Computed values

1. F-43m GaN(110) on Pnma Ca2Si(100): r²SCAN+rVV10 separation work 1.84 J/m^2, shortest film–substrate distance 2.20 angstrom, potential step due to the interface dipole 2.37 eV
2. Pnma YCuS2(100) on Fm-3m BaO(100): r²SCAN+rVV10 separation work 0.683 J/m^2, shortest film–substrate distance 2.05 angstrom, potential step due to the interface dipole 2.27 eV
3. film of rhombohedral NaRhO₂(0001) on hexagonal MoTe₂(0001): r²SCAN+rVV10 separation work 0.610 J/m^2, shortest film–substrate distance 3.20 angstrom, potential step due to the interface dipole -2.20 eV
4. film of cubic PrMg(110) on orthorhombic SrZrO₃(010): r²SCAN+rVV10 (remark: this method failed a lab check: work of separation) separation work 1.34 J/m^2
5. film of cubic Na(100) on hexagonal KSnAs(10-10): r²SCAN+rVV10 (remark: this method failed a lab check: work of separation) separation work 0.738 J/m^2
6. film of cubic ZnTe(110) on monoclinic AlNbO₄(110): r²SCAN+rVV10 separation work 0.459 J/m^2, shortest film–substrate distance 2.05 angstrom, potential step due to the interface dipole 0.253 eV
7. film of hexagonal La(0001) on cubic ZrRh₃(111): r²SCAN+rVV10 separation work 3.66 J/m^2, shortest film–substrate distance 2.48 angstrom, CPD -1.17 eV
8. Cmcm V2B3(010) on Cmcm VB(010): r²SCAN+rVV10 separation work 8.47 J/m^2, shortest film–substrate distance 2.30 angstrom, CPD 0.174 eV